orthorhombic Ca<sub>5</sub>Al<sub>2</sub>Ge<sub>2</sub>N<sub>8</sub> (Pbcn, orthorhombic) by r2SCAN → d<sub>NN</sub>(Ge–N) 1.80 Å, d<sub>NN</sub>(Al–N) 1.84 Å, d<sub>NN</sub>(Ca–N) 2.34 Å
TlHgPuBr6 (P-31c) by r²SCAN+U → d<sub>NN</sub>(Hg–Br) 2.84 Å, d<sub>NN</sub>(Pu–Br) 2.90 Å, d<sub>NN</sub>(Tl–Br) 3.32 Å
orthorhombic Hf<sub>3</sub>PdSb<sub>7</sub> (Pnma, orthorhombic) by r2SCAN → d<sub>NN</sub>(Pd–Sb) 2.68 Å, d<sub>NN</sub>(Hf–Sb) 2.96 Å
monoclinic Cu<sub>5</sub>Si<sub>2</sub>Se<sub>7</sub> (C2, monoclinic) by r2SCAN → d<sub>NN</sub>(Si–Se) 2.29 Å, d<sub>NN</sub>(Cu–Se) 2.38 Å